{"compound": "step SiH4* + F* → SiH3* + HF* on Mo(110) with a preadsorbed F coverage of 10.7 nm⁻²", "system": "surface cell area 1.12 nm²", "method": "rev-vdW-DF2", "remark": "this method missed its lab check on clean surfaces' barriers; the layer rearranges into a higher form than its reference, and a lower one may exist; an adsorbed state may be short-lived; it may split as it lands; the layer has a lower arrangement that the search missed; the barrier may be too high, as the path starts above the reactants' lowest state; only an estimate, as no saddle converged", "activation energy relative to the separately adsorbed reactants [eV]": 1.72}
{"compound": "reaction Ru(C2H5)Cp(CO)2* + H* → RuCp(CO)2* + C2H6* on Ru(0001)", "method": "optB88-vdW//rev-vdW-DF2", "remark": "the same calculation in rev-vdW-DF2 missed its lab check", "activation energy relative to the separately adsorbed reactants [eV]": 1.12}
{"compound": "conversion of surface-bound cyclo[C(CH2CH3)(O)CHCHCHCH] to cyclo[C(CH2CH3)(O)CHCCHCH] by O adatoms, with OH* as co-product, on Ir(211)", "method": "rev-vdW-DF2", "remark": "this method missed its lab check", "activation energy relative to the separately adsorbed reactants [eV]": 2.06}
{"compound": "the reaction Rh(CH3)(CO)2* + H* → Rh(CO)2* + CH4* on Rh(111)", "method": "optB88-vdW//rev-vdW-DF2", "remark": "the same calculation in rev-vdW-DF2 missed its lab check", "activation energy relative to the separately adsorbed reactants [eV]": 0.90}